Calculations on tetragonal As3CeLa2 in #139 with r²SCAN (remark: the magnetic order is undecided) yield a net spin moment of 0.16 μB/atom. With r²SCAN+U, we obtain for monoclinic FeK2O3 in #15 a ρ of 3.30 g/cm^3. With r²SCAN+rVV10, we obtain for trigonal Br6Li2Re in #162 a net spin moment of 0.00 μB/atom. With r²SCAN, we obtain for Mg2Pt2In in P-3m1 a mean atomic volume of 19.1 Å³ per atom. Calculations on tetragonal LaVO4 in I41/amd (temperature: 1200) with PET-MAD corrected by r²SCAN, by classical dynamics at 300 K yield a linear thermal expansivity at 300 K by molecular dynamics using an interatomic potential corrected by density functional theory of 4.7 ppm/°C. Calculations on hexagonal B4Ir9La3Pb2 in #191 with r²SCAN yield a net spin moment of 0.00 μB/atom. Calculations on orthorhombic CuKScSe3 in #63 with r²SCAN+rVV10 yield a mean atomic volume of 23.7 Å³ per atom. With PBE, we obtain for cubic F6NaV in #225 a mean atomic volume of 17.7 Å³ per atom.